| Compound | Symmetry | System | Method | Remark | Result |
|---|---|---|---|---|---|
| AlB2-type TaB2 | - | vanadium dopant on a Ta site, 1-in-8 replacement | DFT-LDA | - | density of states within about 0.4 eV of the Fermi level 0.327 states/eV per atom |
| blue gold (AuIn2) | - | Hf dopant on an In site, x_Hf = 12.5% | DFT (PBEsol) | - | density of states within about 0.4 eV of the Fermi level 0.412 states/eV per atom |
| rhombohedral Au3In3Sn | R-3, #148 | - | DFT (PBEsol) | - | density of states within about 0.4 eV of the Fermi level 0.394 states/eV per atom; elastic constant C11 67.00 GPa; elastic constant C12 75.04 GPa; elastic constant C13 46.92 GPa; elastic constant C33 57.77 GPa; elastic constant C44 8.67 GPa |
| orthorhombic V15Co | Cmmm, #65 | neutral vanadium-site vacancy (site 3 of 7), periodic cell with 32 atoms | r2SCAN meta-GGA | - | density of states within about 0.4 eV of the Fermi level 1.323 states/eV per atom |
| tetragonal In2SbSe | P4/mmm, #123 | Pb dopant on an In site (next to 2 Sb and 4 Se), 1-in-16 replacement | DFT (PBEsol) | - | density of states within about 0.4 eV of the Fermi level 0.331 states/eV per atom |
| triclinic Hf3Zr3CN3 | P1, #1 | neutral Hf-on-Zr antisite (next to 2 C and 4 N), periodic cell with 30 atoms | optB88-vdW | - | density of states within about 0.4 eV of the Fermi level 0.558 states/eV per atom |
| tetragonal YbPb | P4/mmm, #123 | - | BEEF-vdW | doubtful | density of states within about 0.4 eV of the Fermi level 0.432 states/eV per atom |
| orthorhombic Ta2NbMoS8 | Pmm2, #25 | neutral S-site vacancy (next to 1 Nb and 2 Ta), periodic cell with 24 atoms | r²SCAN+D3(BJ) | - | density of states within about 0.4 eV of the Fermi level 0.384 states/eV per atom |
| tetragonal HfPt8 | I4/mmm, #139 | - | DFT (PBEsol) | - | density of states within about 0.4 eV of the Fermi level 0.846 states/eV per atom |
| delta-AuSn | - | - | SCAN | - | density of states within about 0.4 eV of the Fermi level 0.322 states/eV per atom |
| trigonal NbWS3Se | P3m1, #156 | - | HSE06+D3(BJ) | - | density of states within about 0.4 eV of the Fermi level 0.306 states/eV per atom |
| monoclinic Ti5O2 | C2/c, #15 | - | DFT-LDA | - | density of states within about 0.4 eV of the Fermi level 0.685 states/eV per atom |
| B2 PdCu | Pm-3m | Lu substituting for Pd, 1 in 16 | DFT (PBEsol) | - | density of states within about 0.4 eV of the Fermi level 0.518 states/eV per atom |
| A15 Nb3Ge | - | Re dopant on a Nb site, 1-in-24 replacement | HISS | doubtful: the cells may differ in a second way, such as a distortion that only some of them made, so their differences needn't come from the stated change | density of states within about 0.4 eV of the Fermi level 0.684 states/eV per atom |
| monoclinic CaY2Au2CuIn3 | Cm, #8 | Pt dopant on an Au site, 1-in-6 replacement | HSE06 hybrid DFT | - | density of states within about 0.4 eV of the Fermi level 0.409 states/eV per atom |
| Nb3Ir | Pm-3n | Si substituting for Ir, 12.5% Si | TM | - | density of states within about 0.4 eV of the Fermi level 0.744 states/eV per atom |